First-principles data

Formula, Space group, Case, Functional, Remark, Result
Ge-Ge bond-breaking step in germanium etching by aqueous F⁻ (cluster model GeH2(GeH3)-GeH3), -, "3 more waters included explicitly, 1 mol dm⁻³ etchant, proceeds directly with no adduct", DLPNO-CCSD(T)/CBS//B3LYP-D4 plus ωB97M-V/SMD solvation, this method missed its lab check; ωB97M-V's barriers for Ge and SiGe are far above those from measured etch rates, "free energy of activation ΔG_act (25 °C, max. rise from reactants or any prior minimum) 178.8 kJ mol⁻¹; log10 of the per-bond transition state theory rate in s⁻¹ at 25 °C in 1 M etchant -18.5"
"indium zinc oxide (amorphous, 5 In per 1 Zn)", -, "O atom (neighbours In at 2.14 Å (which has 6 O), In at 2.21 Å (5 O), In at 2.27 Å (5 O), In at 2.36 Å (5 O); 1.92 Å from the defect) at an O vacancy (charge +2; the missing O was bonded to 2 In and 1 Zn; nearest metals In at 1.9 Å, Zn at 2.0 Å, In at 2.2 Å, In at 3.0 Å and In at 3.2 Å)", r2SCAN ΔSCF, "not checked against measurements; a learned potential made the glass; the structure isn't a minimum in HSE06; without the cell's charged background, about 0.2 eV higher per unit of positive charge", ΔEB(O 1s) with respect to the pristine-film O average 0.38 eV
SiGe (F-43m) with Bi on 6.25% of the Si sites (1.5×10²¹ cm⁻³), -, "ordered alloy, periodic array of neutral dopants, at the undoped r2SCAN lattice, no spin-orbit coupling", DFT (r2SCAN), not checked against measurements, number of delocalised electrons contributed per dopant 1
"wz-GaN:Mg,Ti with 25% Mg and 25% Ti as percentages of all cation sites", -, "fully relaxed, single Ga24Mg12Ti12N48 SQS", DFT-PBEsol, not checked against measurements, cell length a 3.261 Å; unit-cell edge c 5.168 Å
amorphous SiO2 with 4.1 OH per nm², -, "O atom (in C5H13O2Si; bonded to C and Si; accepting an H bond from O; one of 2 alike) of the adsorbed product of the step O-H* + Si(nPr)(OMe)3 → O-Si(nPr)(OMe)2* + MeOH, coverage 0.69 per nm²", PBEsol ΔSCF on r2SCAN+rVV10 geometries, "not checked against measurements; one small patch, and a learned potential made the glass; the surface is metastable, as it has a lower form; the product may have lower forms", core-level O 1s binding-energy shift (relative to O bonded to C and Si in gaseous Si(nPr)(OMe)3) 0.70 eV
CHCO* dissociation to CHC* + O* at the (321) surface of molybdenum, -, -, r2SCAN+rVV10//rev-vdW-DF2, the same calculation in rev-vdW-DF2 missed its lab check, forward activation barrier from the adsorbed reactant 0.34 eV
decomposition of Al(CH3CH(CH2)CH3)2Cl* to Al(CH3CH(CH2)CH3)Cl* and CH3CH(CH2)CH3* on the Al/Ni-terminated (110) surface of NiAl, -, -, r2SCAN+rVV10//rev-vdW-DF2, the same calculation in rev-vdW-DF2 missed its lab check, forward activation barrier from the adsorbed reactant 0.27 eV; transition-state energy referenced to the vapour-phase reactant -1.39 eV
low-density amorphous InGaZnO4 (4.75 g/cm³), -, "In atom (bonded to 4 O and 1 H; to 6 O without the defect; 1.91 Å from the defect) at an O vacancy holding one H (charge -1; as H on metal; the missing O was bonded to 1 In and 3 Zn; nearest metals Zn at 1.7 Å, In at 2.0 Å, Zn at 2.3 Å, Zn at 3.1 Å and Zn at 3.2 Å)", LAK on r2SCAN geometries, "such values missed their lab check, which had only other elements; a learned potential made the glass; it may ionize in a larger cell; metals trap two of the electrons, and in HSE06 such forms are almost never as stable as charge +1", QCC C_Q for In-115 -158 MHz
otherwise Cl-covered Si(001)-2×1, -, "reaction PH3(g) → PH2* + H* (dissociative adsorption) at the two atoms of one dimer (bare Si and bare Si), 2.36 nm² cell", HSE06-D3(BJ)//r2SCAN+rVV10 with a CCSD(T) cluster correction, r2SCAN+rVV10 missed its lab check on barriers, barrier height referenced to the adsorbed state 0.90 eV; apparent barrier referenced to separated reactants -0.56 eV; ΔE‡_rev 1.98 eV
acid attack by aqueous H3O⁺ on the silicon nitride model cluster Si(NH2)F2-NHSiH3 with hydrolysis of its Si–N bond, -, "associative alternative to the lowest reaction path identified, at 1 M etchant with 3 more explicit waters", ωB97M-V/C-PCM//B3LYP-D4, this method missed its lab check; ωB97M-V's Si-N barriers are far below those from measured etch rates, "free energy of activation ΔG_act (25 °C, max. rise from reactants or any prior minimum) 53.7 kJ mol⁻¹"
gaseous MoO2(Me-amd)2, -, "name: bis(N,N'-dimethylacetamidinato)dioxomolybdenum", ωB97M-V//ωB97X-D3(BJ), -, Mo 4d character of the excess-electron orbital in the rearranged anion 61 %; O 2p character of the excess-electron orbital in the rearranged anion 20 %; N 2p character of the excess-electron orbital in the rearranged anion 11 %; root-mean-square radius of the orbital occupied by the excess electron in the rearranged anion 1.7 Å
orthorhombic hafnia, "Pca2_1, #29", interstitial tantalum atom, G0W0@r2SCAN + r2SCAN relaxation energies, "a lower state may be missing; spin-orbit coupling matters here, and is left out; less sure for a partly filled d or f shell; an unsure finite-size correction; the host's gap may be too narrow; not converged with the cell's size; not checked against measurements", (4+/5+) level relative to the valence band maximum 2.83 eV
tetragonal rutile tin dioxide, -, "titanium-on-tin substitution, charge 0, atom: Sn with 6 O at 2.05 to 2.09 Å, 3.2 Å from the defect", r2SCAN ΔSCF, "such values missed their lab check, which had only other elements", change in tin 3d binding energy from its perfect-crystal value 0.03 eV; initial-state contribution to the Sn 3d core-level shift relative to the perfect crystal 0.07 eV; final-state term of the Sn 3d CLS (referenced to the defect-free bulk) -0.04 eV
gas-phase reaction Sn(OiPr)4 + NH3 → Sn(NH2)(OiPr)3 + iPrOH, -, -, PBE0-D3(BJ), not checked against measurements; the saddle lies below the separated products; the barrier from the reactants' complex may be much higher, "single-step enthalpy of the transition state relative to separated reactants at 298 K 6.4 kJ mol⁻¹; entropic term ΔS‡ of the one-step barrier at 298 K and 1 bar, measured from separated reactants -149 J/(mol K)"
normal Si-Si bond close to the Si(001)/SiO2 interface in model 3, -, "Si side of interface 1, 1.5 Å in, 1×O + 3×Si bonding", DFT (r2SCAN), one site in one model; shallow levels aren't counted, most stable charge state over the full Si bandgap 0.00 e
antiparallel bilayer of CdI2-type ZnCl2 on H-MoTe2 sliding from AbA BaC to AbA CbA stacking, -, "registry given bottom first, anions in caps, strained to a shared lattice constant a", rev-vdW-DF2, not checked against measurements, cell parameter a 3.532 Å; change in the potential step ΔV = V(vacuum above) − V(vacuum below) 8.3 mV; switchable out-of-plane polarization P_2D (half the absolute change in dipole per area) 0.037 pC/m
"Si-rich hydrogenated amorphous silicon nitride (a-SiN:H, 13 at.% H, Si52N56H16 supercell)", -, "reaction Si-N + H2O → Si-OH + H-N of one molecule with one Si-N bond, for cleavage of one 1.78 Å bond selected for a low saddle-point energy, between the attacked Si (bonded to 3 N, 1 Si) and the leaving N (bonded to 3 Si, at 103° and 113° to the bond)", r2SCAN on r2SCAN+rVV10 geometries, not checked against measurements; the glass is a bond-switching model, relative energy ΔE of the reactant complex (free gas + empty glass = 0) -0.40 eV
"unsupported MgO(210) film (NaCl structure, Fm-3m, 19 cation layers)", -, pristine surface, r2SCAN+rVV10, not checked against measurements, average bond length in cation layer 1 from the surface (averaged over both surfaces) 2.033 Å; average bond length in cation layer 2 from the surface (averaged over both surfaces) 2.044 Å; average bond length in cation layer 3 from the surface (averaged over both surfaces) 2.093 Å; average bond length in cation layer 4 from the surface (averaged over both surfaces) 2.089 Å; average bond length in cation layer 5 from the surface (averaged over both surfaces) 2.102 Å; average bond length in cation layer 6 from the surface (averaged over both surfaces) 2.087 Å
β-Ga2O3 (C2/m) with Tl on 4.17% of the Ga sites (1.6×10²¹ cm⁻³), -, "periodic array of neutral dopants, site beside 6 O, at the undoped r2SCAN lattice, site symmetry m, no spin-orbit coupling", TASK on r2SCAN geometries, the same calculation in HSE06 missed its lab check, computed ΔEg on doping (host-like band edges) -0.276 eV
"Si0.5Ge0.5(100)-(2×1), with one H on each dimer atom", -, "(dimethylamino)trimethylsilane adsorbed, 1.22 nm² cell", r2SCAN+rVV10, not checked against measurements; one random arrangement of the alloy, "molecular adsorption energy, E(surface + molecule) − E(surface) − E(molecule) -0.46 eV"
unsupported 6-cation-layer (001) slab cleaved from ferroelectric o-Hf0.5Zr0.5O2 (Pca21), -, "c-axis polarization, Hf and Zr occupying alternate planes, 1×2 lateral cell, adsorbed F⁻ on the positive face and F on O sites on the negative face, each at a coverage of 3 per 53 Å²", r2SCAN+rVV10, not checked against measurements; it may have no barrier to the lower form; only metastable, CN_eff (cation layer 1 from the polarization's positive face) 5.8; CN_eff (cation layer 2 from the polarization's positive face) 6.7; CN_eff (cation layer 3 from the polarization's positive face) 6.7; CN_eff (cation layer 4 from the polarization's positive face) 6.7; CN_eff (cation layer 5 from the polarization's positive face) 6.6; CN_eff (cation layer 6 from the polarization's positive face) 5.7
cyclic CH(O)CHCHCHCH adsorbed on the Ru(10-15) surface, -, -, RPBE//rev-vdW-DF2, the same calculation in rev-vdW-DF2 missed its lab check, "formation energy (gas-phase references: H2O, CH4, H2) 6.08 eV"
gas-phase negative ion formation via e⁻ + InO(OH) → In(OH) + O⁻, -, -, PBE0-D3(BJ)//ωB97X-D3(BJ), not checked against measurements, thermochemical threshold Eth(0 K) 0.88 eV
cubic diamond (carbon), -, "substitutional aluminum dopant, +1 charge state with 2 unpaired e⁻", DFT (r2SCAN), "rough, as its spin state depends on the k-points", Al displacement from the ideal lattice site 0.01 Å
3C-SiC crystal (F-43m) with 1.8×10²¹ nitrogen atoms per cubic centimeter incorporated on 3.7% of its silicon sites, -, "ordered doping, neutral 3m-symmetry centers, lattice parameters constrained to undoped r2SCAN values, excluding spin-orbit coupling", HSE06 on r2SCAN geometries, not checked against measurements, "computed band gap Eg of the undoped host 2.224 eV; computed doped-supercell band gap (filled to empty bands, sampled k-points) 0.827 eV"
amorphous SiO2 network averaging 1/6 OH group per Si atom (model stoichiometry Si36O75H6), -, "reaction Si-OH + H2O → Si-OH + H2O of one molecule with one Si-OH bond, single site chosen for low TS energy, bond length: 1.62 Å, attacked Si coordination: 4 O, leaving O coordination: 1 H + 1 Si, bond angle at that O: 114°", PBE0-D3(BJ) on r2SCAN+rVV10 geometries, the glass is a bond-switching model; the highest of 2 saddles, computed HOMO–LUMO gap of the transition-state cell at Γ 7.71 eV
gas-phase reaction Al(acac)3 + H2O → Al(OH)(acac)2 + Hacac, -, acac: acetylacetonato, PBE0-D3(BJ)//ωB97M-V, not checked against measurements; the barrier from the reactants' complex may be much higher, single-step enthalpy of the transition state relative to separated reactants at 298 K 81.1 kJ mol⁻¹
gaseous SnCl(OH)3, -, name: chlorotrihydroxotin, ωB97M-V//ωB97X-D3(BJ), not checked against measurements, IE_v 11.86 eV; adiabatic ionization potential 10.75 eV; E(neutral) − E(anion) with both at the neutral equilibrium geometry 0.37 eV; electron affinity (adiabatic) 1.61 eV; VDE of the anion 3.34 eV
"a C dangling bond (backed by three C, a C on a Si site of the top layer) near the interface of SiO2 on the polar faces of 4H-SiC (model 4)", -, "0.9 Å into the 4H-SiC from interface 1, the Si face, (0001), of 4H-SiC against SiO2, total charge 0, reaction: C• + HF → C-F + H", HISS, one path at one site in one model; not checked against measurements, forward reaction barrier 2.89 eV; energy of the transition state relative to the final state 1.17 eV; ΔE_rxn 1.73 eV
amorphous InGaZnO_x (In/Ga/Zn molar ratio 3/1/1), -, "O atom (bonded to 1 In, 1 Ga and 1 Zn; 2.17 Å from the defect) at interstitial H (charge +1; as a hydroxyl; nearest metals In at 2.6 Å, Zn at 2.7 Å, In at 2.7 Å, Ga at 2.7 Å and In at 2.8 Å)", LAK on r2SCAN geometries, such values missed their lab check; a learned potential made the glass, NQCC C_Q for ¹⁷O 3.15 MHz
bare Cu(111), -, "reaction AlMe3 → C3H8Al* + H* (by C-H scission; AlMe3 = trimethylaluminium) at a full inhibitor layer of butanethiol (bound by BuSH → C4H9S* + ½ H2; 6.1 per nm²), less one molecule per cell,, 1.48 nm² cell, gas at 10 Pa", transition-state theory on r2SCAN+rVV10, not checked against measurements; an unconfirmed saddle; with estimated vibrations, "activation energy of the reaction from the adsorbed state, from the local Arrhenius slope at 250 °C 1.04 eV; base-10 logarithm of the Arrhenius A factor for reaction from the adsorbed precursor state in s⁻¹ at 250 °C 12.9; common logarithm of the forward reaction rate coefficient (per second, from the adsorbed state) at 250 °C 2.8; decadic logarithm of the reverse reaction rate constant, k in s⁻¹, at 250 °C 3.7; log10 of the reactive sticking probability at 250 °C -9.5"
an O vacancy in amorphous In-Ga-Zn oxide (In:Ga:Zn = 2:1:2), -, -, hybrid DFT (HSE06), a learned potential made the glass; not checked against measurements, "standard deviation over sites of the lowest single-hop vacancy migration barrier, charge +2 0.29 eV"